amorphous In0.67Zn0.33O1.335; r2SCAN+rVV10 (remark: a learned potential made the glass; this method failed its lab check; its conductivities tend to be low); Allen-Feldman thermal conductivity at 300 K 0.771 W/(m K); thermal diffusivity at 300 K 0.304 mm²/s
amorphous Ga12Te88; r2SCAN+rVV10 (remark: a learned potential made the glass); harmonic heat capacity (100 K) 0.172 J/(g K); harmonic heat capacity (150 K) 0.189 J/(g K); harmonic heat capacity (200 K) 0.196 J/(g K); harmonic heat capacity (250 K) 0.200 J/(g K); harmonic heat capacity (300 K) 0.202 J/(g K); harmonic heat capacity (400 K) 0.204 J/(g K)
amorphous Ge7Se22Si9Te62; r2SCAN+rVV10 (remark: a learned potential made the glass); density 5.01 g/cm³
amorphous Zr0.44La0.22Si0.2Hf0.14O1.89; r2SCAN+rVV10 (remark: a learned potential made the glass; this method failed its lab check; its conductivities tend to be low); Allen-Feldman thermal conductivity at 300 K 0.778 W/(m K); thermal diffusivity at 300 K 0.339 mm²/s
amorphous Ge6Se57Te37; r2SCAN+rVV10 (remark: a learned potential made the glass; its conductivities tend to be high); Cahill-Pohl minimum thermal conductivity at 300 K 0.24 W/(m K); Cahill-Pohl minimum thermal conductivity at high temperature 0.25 W/(m K); longitudinal speed of sound 2.15 km/s; transverse speed of sound 1.17 km/s
amorphous Ta0.64Y0.31Ti0.05O2.165; r2SCAN with HSE06's shift (remark: a learned potential made the glass); calculated Tauc gap 4.893 eV; refractive index at 633 nm 2.038
amorphous Ta0.8Si0.12Zn0.08O2.32; r2SCAN with HSE06's shift (remark: a learned potential made the glass); calculated Tauc gap 4.679 eV; refractive index at 633 nm 2.046
amorphous Si64C26N10 at 2.417 g/cm³; r2SCAN+rVV10 (remark: a learned potential made the glass); Cahill-Pohl minimum thermal conductivity at 300 K 1.3 W/(m K); Cahill-Pohl minimum thermal conductivity at high temperature 1.7 W/(m K); longitudinal speed of sound 8.24 km/s; transverse speed of sound 5.17 km/s